Calculated properties

- tetragonal TaIr (P4/mmm, No. 123): HSE12s theoretical E_g 0.00 eV
- delafossite CuAlO2 (R-3m, No. 166), -0.8% strain applied along the [11-20] axis: GGA-PBEsol energy difference ΔE with respect to the unstrained lattice 0.548 meV/atom, uniaxial stress σ (positive in tension) -2.232 GPa